Computed values

Compound  Space group  Functional  Result
Ta2VSb  Ama2  r2SCAN  interband ε2 (0.5 eV) 80; interband ε2 (0.75 eV) 51; interband ε2 (1 eV) 36; interband ε2 (1.25 eV) 34; interband ε2 (1.5 eV) 34; interband ε2 (2 eV) 30
C₁₀H₁₈N₄O₂  #18  r²SCAN+rVV10  hole mass (along b) 1.4 m_e; hole mass (along a) 3.4 m_e; hole mass (along c) 9.1 m_e
BaPdSn2  Cmcm  r2SCAN  interband ε2 (3 eV) 8.9; interband ε2 (5 eV) 5.9
AlKP₂S₇  #5  r2SCAN  energy above hull 0.0 meV/atom; cohesive energy 3.65 eV/atom; density 2.21 g/cm³
Pt₃RhTi₄  #6  r2SCAN  interband ε2 (0.5 eV) 35; interband ε2 (0.75 eV) 27; interband ε2 (1 eV) 27; interband ε2 (1.25 eV) 28; interband ε2 (1.5 eV) 33; interband ε2 (2 eV) 23
Tl2PuTa3O12  R-3m  r2SCAN  sizes of spin moments (with spin-orbit coupling, Pu) 1.08 μB
C₅H₉GdN₂O₈  #20  r²SCAN+rVV10  Neel temperature 0.34 K; mean field temperature 0.52 K; Curie Weiss temperature -0.68 K; magnon bandwidth 0.044 meV; fastest magnon speed 0.028 km/s; slowest magnon speed 0.01 km/s
AlBa₂EuO₅  #4  HSE06  calculated band gap 3.6 eV